GeI2 in P63/mmc, no. 194
functional: r2SCAN+D4
mean electron mass: 0.57 m_e